Calculated properties

Within rev-vdW-DF2 on r2SCAN+rVV10 geometries, one molecule of H₂O on freestanding holey graphene with one carbon hexagon removed and the 6 C atoms bordering the hole exchanged for N (remark: r2SCAN+rVV10 missed its lab check on the few such cases measured; partly strain, at r2SCAN+rVV10's lattice constant; only a gas that has settled in a well meets a barrier) is found to have an energy at the top of the permeation barrier, measured from the gas-phase level of -0.067 eV.
Within r2SCAN+rVV10, one Ar atom on free-standing graphene with a six-atom hole (one ring) (remark: r2SCAN+rVV10 missed its lab check on the few such cases measured) is found to have an energy at the top of the permeation barrier, measured from the gas-phase level of 0.37 eV, a physisorption energy (negative if bound) of -0.115 eV and a penetration barrier relative to the physisorption minimum of 0.48 eV.
one NH3 molecule on free-standing monolayer h-BN with a triangular nine-atom hole (six B and three N) whose 9 rim atoms each carry one H was studied in RPBE-D3(0) on r2SCAN+rVV10 geometries (remark: r2SCAN+rVV10 missed its lab check on the few such cases measured; partly strain, at r2SCAN+rVV10's lattice constant; only a gas that has settled in a well meets a barrier), where its energy at the top of the permeation barrier, measured from the gas-phase level equals -0.24 eV.